r2SCAN + harmonic transition-state theory predicts that missing O atom near the interface of amorphous HfO2 with amorphous SiO2 (5.6 Å into the amorphous HfO2 from interface 2, total charge +1, reaction: H in the O vacancy → the vacancy + H on a nearby anion) (remark: one path at one site in one model; the products have a lower arrangement; only H's modes are counted; no tunnelling; not checked against measurements) has a hydrogen/deuterium rate ratio of the back reaction at 125 °C of 3.1 and a hydrogen/deuterium rate ratio of the back reaction at 400 °C of 2.2.

r2SCAN + harmonic transition-state theory gives a dangling bond on a Ge atom back-bonded to two Ge and one Si, near the interface between SiO2 and unstrained Si0.25Ge0.75(001) (0.5 Å into the Si0.25Ge0.75 from interface 2, total charge 0, reaction: Ge-H + H2O → Ge-OH + H2) (remark: one path at one site in one model; the products have a lower arrangement; only H's modes are counted; no tunnelling; not checked against measurements) a hydrogen/deuterium rate ratio of the back reaction at 125 °C of 3.1 and a hydrogen/deuterium rate ratio of the back reaction at 400 °C of 2.3.